1. monoclinic ZrO2 in P21/c, Cl on O's site next to Ga on Zr's site: PBE0 (remark: the host may rearrange around Cl_O–Ga_Zr(+4)) trap level E$_{t}$ − E$_{v}$ (4+/0) 1.13 eV
2. Pr2(HPO3)3·H2O in P21/c, Pr vacancy, site 4e at 0.09 0.21 0.46, in equilibrium with the phases into which the crystal would decompose: r²SCAN with HSE06 band edges E$_{form}$ (E$_{F}$ at midgap) 2.90 eV